Simulation summary

crystal & system & theory & remark & incorporation energy per Ba dopant from rocksalt BaO, with monoclinic HfO$_{2}$ as by-product [eV per Ba] \\
\hline
unsupported ($\bar{1}$11) nanosheet comprising 6 cationic layers of m-Hf$_{0.5}$Zr$_{0.5}$O$_{2}$ (P21/c) & Hf and Zr in alternate planes, bare, doped with 1 Ba for Hf and 1 O vacancy per 44 Å² cell, dopants in the middle layers & one-shot HSE06 on r²SCAN+rVV10 orbitals and geometries & not checked against measurements & 1.979 \\